DFT results

With HSE06 on r2SCAN geometries, we obtain for an In atom (bonded to 6 O at 2.10 to 2.22 Å) in a-In-Zn-O (cation ratio In:Zn = 1:1) (defect-free, quenched sample 7) (remark: such values missed their lab check, which had only other elements; a learned potential made the glass) a ¹¹⁵In quadrupolar coupling constant C_Q of 109 MHz.